First-principles data

| compound | symmetry | case | functional | V solution enthalpy [eV] | V solution enthalpy at saturation [eV] | relaxation volume of the V solute [Å3] |
|---|---|---|---|---|---|---|
| B2 FeCo | Pm-3m | dilute V solute | r2SCAN | 0.09 | 0.26 | 0.6 |